{"formula": "KF2", "sg": "C2, monoclinic", "xc": "DFT (r2SCAN)", "atomic volume [Å3/atom]": 18.3}
{"formula": "In3Ni12W", "sg": "P4/mmm, tetragonal", "xc": "DFT (r2SCAN)", "atomic volume [Å3/atom]": 12.3}